Computed values

* Ca2Ga2O5 (space group Ima2, orthorhombic), (010) face: r²SCAN r2SCAN molecular adsorption energy of CH4 -0.24 eV
* Bi5Al2O12 (space group C2/m, monoclinic), (100) face: r²SCAN r2SCAN molecular adsorption energy of CH4 -0.13 eV
* Dy2Pt3Si5 (space group Ibam, orthorhombic), (101) face: r²SCAN r2SCAN molecular adsorption energy of CH4 -0.24 eV
* Ra3Ta4O12 (space group Im-3m, cubic), (100) face: r²SCAN r2SCAN molecular adsorption energy of CH4 -0.06 eV